rev-vdW-DF2 predicts that CH3CH2O adsorbed on Rh(111) precovered with 9.9 F per nm² (1.01 nm² cell) has a d(O_ads–Rh_surf), shortest of 2.06 Å, a d_C–H of the adsorbed species of 1.10 Å, a r(C–C) within the adsorbate of 1.51 Å and a d_C–O of the adsorbed species of 1.49 Å.
rev-vdW-DF2 gives AlClI adsorbed on Al-terminated D023-ZrAl$_{3}$(110) a Bader charge on the adsorbate (net) of -0.72 e, a work function change upon adsorption at one adsorbate per 1.47 nm² of 0.19 eV and a highest adsorbate normal-mode frequency (harmonic approximation) of 393 cm⁻¹.
HISS predicts that nitrogen substituting for oxygen together with added hydrogen near the amorphous HfO$_{2}$/amorphous In$_{2}$O$_{3}$ interface (a-In$_{2}$O$_{3}$ side of interface 1, d = 5.5 Å) (remark: one site in one model; one charge is only metastable; the glass itself may hold the carrier; the passivant doesn't stay bonded at the defect; includes a wider rearrangement of the stack; an unsure charge correction; its depth differs with its charge; the same calculation in HSE06 missed its lab check) has a thermodynamic transition level ε(+6/0) relative to the valence band maximum of amorphous In$_{2}$O$_{3}$ of 3.09 eV.
LAK on r²SCAN geometries predicts that an O atom (bonded to 3 In and 1 Zn; 3.61 Å from the defect) at an O vacancy with one H 2.5 Å away (charge -1; as H on metal; the missing O was bonded to 4 In; the metals nearest to the vacant site are In at 1.6 Å, In at 1.9 Å, In at 2.4 Å, In at 2.6 Å and Zn at 3.6 Å) in amorphous indium zinc oxide with an atomic In:Zn ratio of 2:1 (remark: such values missed their lab check; a learned potential made the glass; it may ionize in a larger cell; metals trap two of the electrons, and in HSE06 such forms are almost never as stable as charge +1) has a ¹⁷O NMR quadrupolar coupling parameter C_Q of -2.76 MHz.
transition-state theory on HSE06-D3(BJ)//r²SCAN+rVV10 with a ωB97M-V cluster correction predicts that the reaction SiH3Cl(g) → SiH3* + Cl* (dissociative adsorption) at the two atoms of one dimer (bare Ge and bare Ge) on Cl-terminated Ge(001)-(2×1) except at the reaction site (lateral cell area of 2.56 nm²) (remark: r2SCAN+rVV10 missed its lab check on barriers) has a log10 of the rate in s⁻¹ per unoccupied site for gas-phase reactant at 1 Torr crossing the barrier at 300 °C of 1.7, a log10 of the rate in s⁻¹ per unoccupied site for gas-phase reactant at 1 Torr crossing the barrier at 400 °C of 1.7, a log10 of the rate in s⁻¹ per unoccupied site for gas-phase reactant at 1 Torr crossing the barrier at 500 °C of 1.8, a log10(k/s⁻¹) from the adsorbed state at 300 °C of 5.4, a log10(k/s⁻¹) from the adsorbed state at 400 °C of 6.4 and a log10(k/s⁻¹) from the adsorbed state at 500 °C of 7.1.
B3LYP-D4/C-PCM gives the aqueous cleavage of the Ge-Ge bond of GeH2-Ge on an edge of a ten-atom cage cut from germanium and capped with H, as on a (100) face (a cluster model of germanium) by water (3 further explicit waters, in pure water, direct path with no adduct) (remark: this method missed its lab check; rough, as its top isn't a saddle; ωB97M-V's barriers for Ge and SiGe are far above those from measured etch rates) an increase in Gibbs energy at 25 °C across the pair of points setting the barrier in ωB97M-V of 175.6 kJ/mol.
r²SCAN on r²SCAN+rVV10 geometries gives one Ne atom in amorphous Ta2O5 (at one cell's bottleneck, in a ring of 5 Ta and 5 O atoms, centred 1.5 Å from the nearest atom of the undisturbed glass, closest contact Ne to O 2.29 Å) (remark: not checked against measurements; a learned potential made the glass; the top is approximate, as no saddle converged) a bottleneck energy of the easiest permeation path through the glass, relative to the permeant in vacuum of 1.31 eV and a diffusion barrier (highest point on the lowest-barrier path through the glass, relative to the lowest-energy site) of 1.26 eV.
r²SCAN predicts that a Ga atom (bonded to 4 O; 3.68 Å from the defect) at an O vacancy holding one H (charge -1; as H on metal; the missing O was bonded to 3 In; nearest metals In at 1.8 Å, In at 2.3 Å, In at 2.5 Å, Zn at 2.9 Å and Ga at 3.0 Å) in amorphous In-Ga-Zn-O (In:Ga:Zn = 2:3:1) (remark: such values missed their lab check; a learned potential made the glass; metals trap two of the electrons, and in HSE06 such forms are almost never as stable as charge +1) has a ⁷¹Ga quadrupole coupling constant (C_Q) of -9.7 MHz and an electric field gradient asymmetry parameter of 0.50.
HSE06 predicts that interstitial hydrogen near the interface between SiO$_{2}$ and Si(110) (0.3 Å from interface 1 into the Si, 1×Si bonds at Q = +1, 1×Si bonds at Q = -1, E$_{F}$ at Si valence-band top, chemical potential from the isolated H$_{2}$ molecule) (remark: one site in one model; its rebonding leaves an atom further out short of a bond; not checked against measurements) has an E$_{form}$(q = 0) of 1.49 eV.
ωB97M-V/SMD//B3LYP-D4 predicts that the aqueous cleavage of the Si-Ge bond of Si(OH)-Ge at a corner of a ten-atom cage cut from silicon and capped with H, as on a (111) face, with Si elsewhere (a cluster model of SiGe) by OH⁻ (3 extra explicit H2O, [etchant] = 1 M, direct route, no adduct) (remark: this method missed its lab check) has an electronic energy change on forming the reactant complex from the isolated reactants of -84.4 kJ/mol, an electronic energy of the first transition state relative to the separated reactants (Si-O forms, Si-Ge breaks and H transfer) of -32.4 kJ/mol, a ΔE$_{el}$(INT, bond cleaved, new group on the central atom) vs. separated reactants of -89.8 kJ/mol, an electronic energy of the second saddle point (H transfer) relative to the separated-reactant asymptote of -47.8 kJ/mol and an electronic energy of the post-reaction complex with respect to the separated reactants of -129.5 kJ/mol.
ωB97X-D3(BJ) gives the gas-phase proton-transfer reaction WOF$_{4}$ + H$_{2}$O$_{2}$ → WO(OOH)F$_{3}$ + HF an entropy of activation at 298 K with respect to the free reactants (singlet channel, 1 bar standard state) of -158.8 J/(mol K) and a zero-point energy correction to the activation enthalpy from separated reactants (singlet pathway) of -4.2 kJ/mol.
DD-r²SCAN gives a vacancy of Zn in zinc-blende ZnSe (F-43m) (net spin 1 μB at charge +1 and 0 μB at charge 0) (remark: the same atoms are lower as another defect) a mass-weighted structural difference ΔQ = (Σ m$_{i}$ ΔR_i²)^½ between charge states +1 and 0 of 3.94 amu^½ Å and a largest shift in atomic position between the relaxed +1 and 0 charge states of 0.26 Å.
r²SCAN+rVV10 predicts that the reaction Si-O + H2S → Si-SH + H-O of one molecule with one Si-O bond in amorphous silicon oxycarbide with 9% C and no H (modelled as Si42C10O64) (mean over 3 typical bonds) (remark: this method missed its lab check on reaction energies; the glass is a bond-switching model) has an E(product) − E(empty glass) − E(free molecule) of 1.54 eV.
ωB97M-V/C-PCM//B3LYP-D4 gives the aqueous reaction Si(NH2)(SiH3)2(NHSiH3) + H3PO4 → SiH3(NH2) + Si(NH2)(SiH3)2(OP(O)(OH)2) (undissociated molecules at 1 mol/L in pure water, no explicit solvent) (remark: checked against only a few measurements) a Δ$_{r}$G(25 °C) of -37.3 kJ/mol.
RPBE//rev-vdW-DF2 gives the reaction Ru(cod)(CO)3* + O* → Ru(cyclo[CCH2CH2CHCHCH2CH2CH])(CO)3* + OH* on Ru(0001) precovered with 7.5 O per nm² (1.59 nm² cell, cod: 1,5-cyclooctadiene) (remark: a ligand is bound by another atom than usual) an E$_{a}$ relative to separately adsorbed reactants of 2.06 eV.
LAK on r²SCAN geometries gives an O atom (neighbours Ga at 1.90 Å (which has 5 O), Ga at 1.90 Å (4 O), In at 2.09 Å (4 O); 4.33 Å from the defect) at an O vacancy holding one H (charge 0; as H on metal; the missing O was bonded to 1 In and 3 Zn; nearest metals Zn at 2.0 Å, Zn at 2.0 Å, In at 2.2 Å, Zn at 2.8 Å and In at 3.0 Å) in amorphous In-Ga-Zn-O (In:Ga:Zn = 3:1:1) (remark: not checked against measurements; a learned potential made the glass; it may ionize in a larger cell; this form is never the stable one in HSE06) an isotropic ¹⁷O hyperfine constant a$_{iso}$ of -72.4 MHz, a ¹⁷O hyperfine tensor eigenvalue closest to zero of -64.9 MHz, a ¹⁷O hyperfine principal value (intermediate in magnitude) of -65.1 MHz and a ¹⁷O hyperfine tensor eigenvalue of greatest magnitude of -87.1 MHz.